Computed values

Tl2CeNdS4 (P2/m); r²SCAN+rVV10; NN Nd–S separation 2.85 angstrom; NN Ce–S separation 2.86 angstrom; NN Tl–S separation 3.23 angstrom
intermetallic Y₃Ir₂Ga (P4/mmm, No. 123); r²SCAN; NN Y–Ir separation 2.94 angstrom; NN Y–Ga separation 3.08 angstrom
Sc₇C₂Bi₃ (Cmmm, No. 65); r²SCAN; NN Sc–C separation 2.25 angstrom; NN Sc–Bi separation 3.15 angstrom
intermetallic MgNi₂Sn (P6₃/mmc, No. 194); r²SCAN; NN Ni–Sn separation 2.54 angstrom; NN Mg–Ni separation 2.65 angstrom
intermetallic La₂Ir₃CuAl₄ (P4̄m2, No. 115); r²SCAN; NN Cu–Al separation 2.47 angstrom; NN Ir–Al separation 2.47 angstrom; NN La–Ir separation 3.24 angstrom
cesium hexafluorocobaltate(IV) (Fm3̄m, No. 225); r²SCAN+U; NN Co–F separation 1.79 angstrom; NN Cs–F separation 3.18 angstrom
AlPSe4 (P222); r²SCAN+rVV10; NN P–Se separation 2.22 angstrom; NN Al–Se separation 2.38 angstrom
Y₄PdTeSe₂ (P2/m, No. 10); r²SCAN+rVV10; NN Y–Se separation 2.83 angstrom; NN Y–Pd separation 2.84 angstrom; NN Y–Te separation 3.02 angstrom
Y2Au4CdIn (P4/mmm); r²SCAN; NN Au–Cd separation 3.00 angstrom; NN Y–Au separation 3.00 angstrom; NN Au–In separation 3.01 angstrom
intermetallic TaBe (Cmcm, No. 63); r²SCAN; smallest beryllium–beryllium separation d_min 2.08 angstrom; NN Ta–Be separation 2.50 angstrom
Sr6Bi2NSe (P21/c); r²SCAN+rVV10; NN Sr–N separation 2.59 angstrom; NN Sr–Se separation 3.00 angstrom; NN Sr–Bi separation 3.38 angstrom
titanium niobium telluride (TiNb₄Te₈) (P6₃/mmc, No. 194); r²SCAN+rVV10; NN Ti–Te separation 2.76 angstrom; NN Nb–Te separation 2.77 angstrom
Ca₇TeBr₁₂ (R3̄, No. 148); r²SCAN+rVV10; NN Ca–Br separation 2.84 angstrom; NN Ca–Te separation 3.11 angstrom
Zr2V4Co3N3 (C2/c); r²SCAN; NN V–N separation 1.97 angstrom; NN Zr–N separation 2.28 angstrom; smallest cobalt–cobalt separation d_min 2.54 angstrom
RaSr5O6 (C2/m); r²SCAN; NN Sr–O separation 2.50 angstrom; NN Ra–O separation 2.74 angstrom
intermetallic Ba₂Cu₂Al (R3̄m, No. 166); r²SCAN+rVV10; NN Cu–Al separation 2.51 angstrom; NN Ba–Cu separation 3.07 angstrom
strontium calcium niobium oxide (Sr₂CaNbO₆) (C2/m, No. 12); r²SCAN; NN Nb–O separation 1.99 angstrom; NN Ca–O separation 2.28 angstrom; NN Sr–O separation 2.49 angstrom
barium iridium selenide (Ba₄IrSe) (C2/m, No. 12); r²SCAN+rVV10; NN Ba–Ir separation 2.98 angstrom; NN Ba–Se separation 3.23 angstrom
intermetallic NiRh₂Ir (C2/m, No. 12); r²SCAN; smallest rhodium–rhodium separation d_min 2.62 angstrom; NN Ni–Ir separation 2.63 angstrom
HfZrRh2Sb2 (R3m); r²SCAN; NN Rh–Sb separation 2.70 angstrom; NN Hf–Rh separation 2.71 angstrom; NN Zr–Rh separation 2.72 angstrom
potassium magnesium plutonium oxide (K₂MgPu₃O₁₂) (P1̄, No. 2); r²SCAN; NN Pu–O separation 1.84 angstrom; NN Mg–O separation 2.04 angstrom; NN K–O separation 2.83 angstrom
intermetallic Mo₂CrFe₃ (R3̄m, No. 166); r²SCAN; smallest iron–iron separation d_min 2.38 angstrom; NN Cr–Fe separation 2.40 angstrom; NN Mo–Cr separation 2.79 angstrom
intermetallic Ni₂VGa (I4/mmm, No. 139); r²SCAN; NN Ni–Ga separation 2.50 angstrom; NN Ni–V separation 2.50 angstrom
ericlaxmanite (Cu₄O(AsO₄)₂); r²SCAN+U; NN As–O separation 1.67 angstrom; NN Cu–O separation 1.91 angstrom
barium gallium iodide (Ba₅GaI₅) (C2/m, No. 12); r²SCAN+rVV10; NN Ba–Ga separation 3.24 angstrom; NN Ba–I separation 3.49 angstrom
strontium copper plutonium sulfide (Sr₂Cu₂PuS₅) (C2/m, No. 12); r²SCAN; NN Cu–S separation 2.30 angstrom; NN Pu–S separation 2.68 angstrom; NN Sr–S separation 2.96 angstrom
intermetallic Sr₅RhAu₂ (C2/c, No. 15); r²SCAN; NN Sr–Rh separation 2.92 angstrom; NN Sr–Au separation 3.18 angstrom
intermetallic HfCu₄Zn₅ (P4/mmm, No. 123); r²SCAN; NN Cu–Zn separation 2.53 angstrom; NN Hf–Zn separation 2.88 angstrom
rubidium lithium neptunium oxide (Rb₄LiNp₃O₁₂) (I4/mmm, No. 139); r²SCAN+U; NN Np–O separation 1.88 angstrom; NN Li–O separation 2.43 angstrom; NN Rb–O separation 3.05 angstrom
C₁₀H₂₀I₂Si₂ (P1̄, No. 2); r²SCAN+rVV10; NN C–H separation 1.09 angstrom; smallest carbon–carbon separation d_min 1.34 angstrom; NN Si–C separation 1.87 angstrom; NN C–I separation 2.12 angstrom
Ni9SnSb2 (P4/mmm); r²SCAN; NN Ni–Sb separation 2.59 angstrom; smallest nickel–nickel separation d_min 2.60 angstrom; NN Ni–Sn separation 2.61 angstrom
C₁₁H₂₀N₂O₃ (P1, No. 1); r²SCAN+rVV10; NN H–N separation 1.06 angstrom; NN C–H separation 1.09 angstrom; NN C–O separation 1.22 angstrom; NN C–N separation 1.35 angstrom